{"compound": "SnPb5Te6", "space_group": "C2/m", "system": "ε_biax = +1.5% in the (100) plane", "method": "PET-MAD-S 1.6 (machine-learned potential)", "cell volume per atom [Å3/atom]": 35.1}
{"compound": "Na2CuAsS4", "space_group": "I-42m", "method": "hybrid DFT (HSE06)", "computed energy band gap [eV]": 1.93}
{"compound": "GaInAsBi", "space_group": "P3m1", "system": "with the lattice vectors of GaInAsSb", "method": "DFT-PBEsol", "remark": "without LO-TO splitting", "top zone-centre optical mode [cm⁻¹]": 254}
{"compound": "Sc2RbF7", "space_group": "Cmmm", "method": "DFT-PBEsol", "formation enthalpy [eV per atom]": -3.78}
{"compound": "Ti6BSb2", "space_group": "P-62m", "method": "hybrid DFT (HSE06)", "lowest optical phonon frequency at Γ (imaginary shown as negative) [cm⁻¹]": 134.3}
{"compound": "GaIr3", "space_group": "Cmmm", "method": "hybrid DFT (HSE06)", "formation enthalpy [eV per atom]": -0.26}
{"compound": "Mg2Ba3As4", "space_group": "C2/m", "system": "6 GPa", "method": "PET-OMAD-S+D3(BJ) (machine-learned potential)", "lowest optical phonon frequency at Γ (imaginary shown as negative) [cm⁻¹]": 74.65}
{"compound": "Ag2Si", "space_group": "R-3m", "method": "hybrid DFT (HSE06)", "remark": "without LO-TO splitting", "top zone-centre optical mode [cm⁻¹]": 375}
{"compound": "ReVS3Te", "space_group": "P3m1", "method": "rVV10", "remark": "without LO-TO splitting", "top zone-centre optical mode [cm⁻¹]": 387}
{"compound": "Rb2NaTeF", "space_group": "P4/mmm", "method": "N12-SX", "computed energy band gap [eV]": 2.12}
{"compound": "La2SnSe4", "space_group": "C2/m", "system": "on the lattice of Y2SnSe4", "method": "DFT (r2SCAN)", "static dielectric constant": 26.5}
{"compound": "ordered PdAl0.75Ga0.25", "space_group": "Im-3m", "method": "MACE-MPA-0 (machine-learned potential)", "formation enthalpy [eV per atom]": -0.80}
{"compound": "Pd5NiHf3Mg3", "space_group": "Cmm2", "method": "hybrid DFT (HSE06)", "computed energy band gap [eV]": 0.00}
{"compound": "AuSrSi", "space_group": "I-4m2", "method": "hybrid DFT (HSE06)", "electronic density of states near the Fermi level (within about 0.2 eV) [states/eV per atom]": 0.502}
{"compound": "BiTaK2O6", "space_group": "Fm-3m", "method": "TM", "electron effective mass m* [mₑ]": 0.27}
{"compound": "Nb2SnS3Se3", "space_group": "P3m1", "method": "DFT (r2SCAN)", "electronic density of states near the Fermi level (within about 0.2 eV) [states/eV per atom]": 0.475}